Q: What does r2SCAN+D3(BJ)+SOC give for FrRb$_3$Br$_4$ (space group Cmmm)?
A: The conduction-band effective mass is 0.37 mₑ.